Simulation summary

According to PBEsol, orthorhombic zinc metasilicate (Amm2, No. 38) has an average electron effective mass of 0.41 m_e.
At the LAK level, Rb5NaS2Te (P4/mmm) shows a formation energy per atom of -1.13 eV/atom.
According to DD-r2SCANH+SOC, trigonal InLiCs2Cl6 (P-3m1, No. 164) (uniaxial strain ∥ [1-100]: +0.75%) has a theoretical direct band gap of 7.175 eV.
At the LDA (VWN) level, tetragonal perovskite potassium niobate (uniaxial strain ∥ [001]: -1%) shows a theoretical direct band gap of 2.388 eV.
At the PBEsol level, orthorhombic Sr2BaO3 (Immm, No. 71) (remark: without LO-TO splitting) shows an ω_max(Γ) of 488 1/cm.
At the LDA level, tetragonal AlNi2Nb (P4/mmm, No. 123) shows a V/N of 12.3 Å3/atom.
According to PBEsol, monoclinic V3TaHf2C4 (C2, No. 5) (remark: doubtful: it relaxed to a cell whose proportions differ from the given one's by over 8%) has a polycrystalline longitudinal sound velocity of 6.437 km s⁻¹, an isotropic aggregate VS of 3.843 km s⁻¹ and a Debye temperature from elastic constants of 549.0 K.
According to r2SCAN, rhombohedral AlRuBiLaO6 (R3, No. 146) (at 6 gigapascals) has a lowest Γ-point phonon frequency excluding acoustic modes (imaginary reported as negative) of -873.4 1/cm.
According to LC-ωPBE, orthorhombic Mg2BaSb2 (Fddd, No. 70) has a theoretical direct band gap of 4.796 eV.
At the rVV10 level, rhombohedral ordered InSe0.75S0.25 (R3m, No. 160) (uniaxial strain ∥ [11-20]: -0.5%) shows a lowest Γ-point phonon frequency excluding acoustic modes (imaginary reported as negative) of 19.51 1/cm.
According to MS-B86bl, Pd7Pb (I4/mmm) has an electronic DOS in a window of about ±0.2 eV centered on the Fermi energy of 1.210 states/eV per atom.
According to PET-MAD-S 1.6 (machine-learned potential), monoclinic TiGa3AlO8 (Cm, No. 8) (at 10 gigapascals) has a V/N of 10.2 Å3/atom.